Computed values

Within GGA-PBE, trigonal Nd2O2Se (P-3m1) is found to have a largest atomic spin magnetic moment of 3.005 Bohr magnetons.
Within PBE+U, Mn3As4O6F6 (I-43m) is found to have a largest atomic spin magnetic moment of 4.660 Bohr magnetons.
CuNiVF6 (P42nm) was studied in r²SCAN, where its largest atomic spin magnetic moment equals 2.170 Bohr magnetons.
Within PBE+U, Na3Mn2FeO6 (P-1) is found to have a largest atomic spin magnetic moment of 4.270 Bohr magnetons.
Within GGA-PBE, tetragonal nickel indium arsenide (Ni8In2As) (P4/mmm) is found to have a largest atomic spin magnetic moment of 0.000 Bohr magnetons.
Within GGA-PBE, hexagonal Y4Fe16B3C (P-6m2) is found to have a largest atomic spin magnetic moment of 2.520 Bohr magnetons.
Within GGA-PBE, LaFe4B4 (P42/n) is found to have a largest atomic spin magnetic moment of 0.090 Bohr magnetons.
trigonal sodium mercury iron fluoride (NaHgFeF6) (P321) was studied in r²SCAN, where its largest atomic spin magnetic moment equals 4.280 Bohr magnetons.